Li12Al13O26 (space group R-3), element: O, hole: whole by r2SCAN, with a whole hole => first inflection point of the O K-edge with a full core hole 536.5 eV, energy of the first absorption maximum at the oxygen K edge in the full-core-hole (FCH) approximation 537.8 eV, absorption cross-section at the first O K-edge peak with a full core hole 1.707 Mb, O K-edge XANES main peak position with a full core hole 537.8 eV
Ba16Sr7PtU8O48 (space group I4/mmm), element: O, hole: whole by r2SCAN, with a whole hole => first inflection point of the O K-edge with a full core hole 530.3 eV, energy of the first absorption maximum at the oxygen K edge in the full-core-hole (FCH) approximation 532.7 eV, absorption cross-section at the first O K-edge peak with a full core hole 1.025 Mb, O K-edge XANES main peak position with a full core hole 532.7 eV